{"formula": "H-terminated Si(100)-(2×1) (initially one H per dimer atom) with 3.4 H atoms per nm² replaced by I", "case": "recoil ejection of I from the surface, T = 0 K, cell area A = 1.18 nm², outward recoil ⊥ surface, outermost I bound to 1 surface Si", "xc": "PBEsol on r2SCAN geometries", "remark": "the same calculation in r2SCAN missed its lab check on differences between elements' cohesive energies", "frozen-atom removal energy (to take neutral I far away with every atom frozen) [eV]": 3.29}
{"formula": "fluorinated bixbyite Y2O3(111), with 9.3 F per nm²", "case": "recoil ejection of O from the surface, outward normal impulse on the oxygen atom, bound to the surface via 3 yttrium neighbors and recessed 0.35 Å from the highest atom, 1.94 nm² simulation cell at 0 K", "xc": "r2SCAN+rVV10 on r2SCAN geometries", "remark": "not checked against measurements", "frozen-atom removal energy (to take neutral O far away with every atom frozen) [eV]": 9.97}
{"formula": "α-Al2O3(0001) slab with O exchanged for 2 F at a density of 0.7 per nm², starting from the clean surface", "case": "recoil ejection of F from the surface, outward normal impulse on the fluorine atom, bound to the surface via 3 aluminum neighbors and recessed 2.33 Å from the highest atom, 1.37 nm² simulation cell at 0 K", "xc": "HSE06 on r2SCAN geometries", "remark": "not checked against measurements", "frozen-atom removal energy (to take neutral F far away with every atom frozen) [eV]": 7.57}
{"formula": "aminated monoclinic HfO2(001), with 3.8 bridging NH2 and 3.8 bridging OH per nm², then modified (added HF: 5.7 per nm²)", "case": "recoil ejection of F from the surface, kick along the outward normal to the F atom, which has 1 F-Hf bond to the surface and lies 2.32 Å below the highest atom, 1.06 nm² cell at 0 K", "xc": "RPBE on r2SCAN geometries", "remark": "not checked against measurements", "frozen-atom removal energy (to take neutral F far away with every atom frozen) [eV]": 6.88}